Simulation summary

Pb4I3Br5 in P3m1 was studied in r²SCAN+rVV10, where its calculated bandgap equals 2.55 eV.
Within r2SCAN meta-GGA, the potassium barium tantalum oxide KBa2Ta3O10 in No. 123 is found to have a mean Bader basin volume V_Bader of K of 23.8 Å3, a mean Bader basin volume V_Bader of Ba of 20.8 Å3, a mean Bader basin volume V_Bader of Ta of 9.6 Å3 and a mean Bader basin volume V_Bader of O of 15.0 Å3.
Fr3Cu3Sb2 in R-3m was studied in r²SCAN+rVV10, where its average net Bader charge per Fr atom equals 0.71 e, its average net Bader charge per Cu atom equals -0.15 e and its average net Bader charge per Sb atom equals -0.83 e.
Within r2SCAN meta-GGA, the copper scandium telluride Cu3ScTe3 in No. 148 is found to have a CBM effective mass of 1.10 m_e.
C8H14CaN4O8S2 in No. 2 was studied in HSE06 hybrid DFT, where its calculated bandgap equals 4.12 eV.
Within r²SCAN+U, Na2Cu2(P2O7)F2 in C2/c is found to have a Weiss temperature of -3.0 K.
the cesium technetium fluoride CsTcF5 in No. 26 was studied in r2SCAN meta-GGA, where its Cs 5p electron count per atom (filled states) equals 6.0, its centroid of the occupied Cs 5p PDOS (E_VBM = 0) equals -6.12 eV, its Tc 4d electron count per atom (filled states) equals 4.5, its centroid of the occupied Tc 4d PDOS (E_VBM = 0) equals -3.22 eV, its F 2p electron count per atom (filled states) equals 5.6 and its centroid of the occupied F 2p PDOS (E_VBM = 0) equals -4.07 eV.
Within r2SCAN meta-GGA, the La-Co-Ir-Pt compound La6CoIrPt2 in No. 146 is found to have a cell volume per atom of 30.5 Å3/atom.
Within r²SCAN+rVV10, Fr2TaAt6 in No. 139 is found to have a net magnetic moment μ of 0.00 μ_B/atom.
CdIn2Se4 in I-42m was studied in r²SCAN+rVV10, where its closest In–Se contact distance equals 2.60 Å and its closest Cd–Se contact distance equals 2.65 Å.
Within r2SCAN meta-GGA, Li4(O2)9 in No. 14 is found to have a hole mass m_h at 23 degrees from [101] of 5.0 m_e, a hole mass m_h at 24 degrees from [10−1] of 9.8 m_e and a b-axis hole effective mass of 21 m_e.
Tl2TiBr5Cl in No. 107 was studied in r²SCAN+rVV10, where its average net Bader charge per Tl atom equals 0.77 e, its average net Bader charge per Ti atom equals 1.97 e, its average net Bader charge per Br atom equals -0.58 e and its average net Bader charge per Cl atom equals -0.63 e.
Within r2SCAN meta-GGA, CoHC5O4 in C2/m is found to have a Co 3d electron count per atom (filled states) of 7.2, a centroid of the occupied Co 3d PDOS (E_VBM = 0) of -2.17 eV, a H 1s electron count per atom (filled states) of 0.7, a centroid of the occupied H 1s PDOS (E_VBM = 0) of -6.60 eV, a C 2p electron count per atom (filled states) of 2.2 and a centroid of the occupied C 2p PDOS (E_VBM = 0) of -6.05 eV.
Within r²SCAN+rVV10, C16H14N4S2 in Pc is found to have a mean Bader basin volume V_Bader of C of 9.9 Å3, a mean Bader basin volume V_Bader of H of 6.2 Å3, a mean Bader basin volume V_Bader of N of 16.6 Å3 and a mean Bader basin volume V_Bader of S of 25.5 Å3.
Y4SnAsTe2 in No. 10 was studied in r²SCAN+rVV10, where its ρλ along the worst axis equals 31.3 ×10⁻¹⁶ Ω m².
Lu2(SO4)3 in No. 167 was studied in r²SCAN + SOC, where its valence-band spin-splitting energy equals 0.00 meV, its valence-band spin-splitting constant equals 0.00 eV Å, its spin splitting of the conduction band equals 0.00 meV and its conduction band spin splitting parameter α_c equals 0.00 eV Å.
Within r²SCAN+rVV10, CoCd4Po5 in No. 82 is found to have a cell volume per atom of 35.7 Å3/atom.
Li3FeO4 in P2/c was studied in r²SCAN+U, where its shear modulus μ equals 76.6 GPa, its E equals 184 GPa, its Poisson's ratio ν equals 0.20, its D_calc equals 3.57 g/cm³, its hydrostatic bulk modulus equals 102 GPa and its universal anisotropic index equals 0.43.
Within r2SCAN meta-GGA, AuCu3-type YbPd3 is found to have a reflectance at a wavelength of 450 nm of 50 %, a reflectance at a wavelength of 550 nm of 39 %, a reflectance at a wavelength of 633 nm of 38 % and a reflectance at a wavelength of 650 nm of 38 %.
Within r2SCAN meta-GGA, the Ba-Mg-Ag-In compound Ba2MgAg3In4 in No. 115 is found to have a real relative permittivity (n² − k²) at 633 nm of -9.5 and an imaginary dielectric function ε_2(633 nm) of 9.4.
the Y-Sc-Ni compound Y3Sc7Ni4 in No. 12 was studied in r2SCAN meta-GGA, where its plasma energy equals 2.05 eV, its square root of the mean-square Fermi velocity equals 2.22 ×10⁵ m/s, its figure of merit ρ_0λ equals 27.1 ×10⁻¹⁶ Ω m², its minimum plasma frequency equals 1.36 eV, its ω_p,max equals 2.66 eV and its resistivity scaling figure of merit ρλ for the best axis equals 16.8 ×10⁻¹⁶ Ω m².
the strontium tin germanide Sr2SnGe3 in No. 62 was studied in r2SCAN meta-GGA, where its ρλ along the worst axis equals 198 ×10⁻¹⁶ Ω m².
the rubidium strontium platinum oxide Rb3Sr2PtO6 in No. 12 was studied in r²SCAN shifted to the HSE06 gap, where its refractive index n (λ → ∞) equals 2.38, its high-frequency dielectric constant equals 5.68, its n at 589 nm equals 1.61, its optical birefringence (λ → ∞) equals 0.652, its birefringence at 589 nm equals 0.981 and its lowest photon energy with direct absorption coefficient α_dir ≥ 1 μm⁻¹ equals 1.27 eV.
the barium calcium antimonide Ba2CaSb2 in No. 72 was studied in r²SCAN+rVV10, where its b-axis hole effective mass equals 0.25 m_e, its hole effective mass along c equals 0.32 m_e and its hole mass along the a-axis equals 2.1 m_e.